crystal	system	method	Rh–H separation for the bond that undergoes scission in the reaction [Å]	MBO(Rh–H) for the bond broken during the reaction	O–H distance (bond formed in the reaction) [Å]	Mayer bond order for the oxygen–hydrogen bond established in the course of the reaction
product adduct of the vapor-phase abstraction step RhH(CO)₄ + O → Rh(CO)₄ + OH	in the S = 1 spin state	ωB97X-D3(BJ)	2.55	0.02	0.97	0.98